formula & space group & method & remark & formation energy [eV atom⁻¹] \\
\hline
Se$_{3}$Sr$_{2}$ & P$\bar{1}$ & HSE06 & - & -1.7 \\
PdNi2Au2In & P3m1 & r2SCAN & doubtful: this method may have relaxed the cell to another structure than the given one & -0.1 \\
Au$_{3}$Mn$_{2}$ & I4/mmm & rSCAN & - & -0.3 \\
OsSeTe & P2/m & HSE06 & doubtful: it includes the strain energy of another functional's geometry & -0.2 \\